DFT results

When neutral V_Mg (site 2 of 2) in Mg3 N8 Si3 Y2 (space group Pm, No. 6) (32-atom supercell, elemental reference states) is calculated with DFT (r2SCAN), the defect formation enthalpy ΔHf is 4.91 eV.

When neutral Hf_Nb in Hf1 Nb1 Rh6 (space group P4/mmm, No. 123) (32-atom supercell, elemental reference states) is calculated with PET-OMat-S (machine-learned potential), the defect formation enthalpy ΔHf is -0.91 eV.

We ran HSE06+D3(BJ) on a neutral S vacancy (next to 3 Pt) in IrPt2S6 (space group C2/m) (27-atom cell, from the pure elements) (remark: doubtful: it includes the strain energy of another functional's geometry) and found that its defect formation enthalpy ΔHf is 2.02 eV.

When a neutral N vacancy in Na3N (space group Pm-3m) (32-atom cell, N-rich) is calculated with MS0, the defect formation enthalpy ΔHf is -0.36 eV.

We ran DFT-LDA on neutral V_Mo in Ge2 Mo1 Si2 W1 (space group P4/mmm, No. 123) (24-atom supercell, elemental reference states) (remark: doubtful: it includes the strain energy of another functional's geometry) and found that its defect formation enthalpy ΔHf is 3.05 eV.

We ran rMS-RPBEl on neutral P_i in Al2 N1 P1 (space group P-4m2, No. 115) (32-atom supercell, elemental reference states) (remark: doubtful: it includes the strain energy of another functional's geometry) and found that its defect formation enthalpy ΔHf is 2.15 eV.

When a neutral Cu vacancy in MgAuCu2 (space group P4/mmm) (32-atom cell, from the pure elements) is calculated with DFT (PBEsol), the defect formation enthalpy ΔHf is 0.55 eV.

We ran hybrid DFT (HSE06) on neutral Mg_i in Hg4 Mg1 Te5 (space group Cm, No. 8) (30-atom supercell, elemental reference states) (remark: doubtful: it includes the strain energy of another functional's geometry) and found that its defect formation enthalpy ΔHf is 0.99 eV.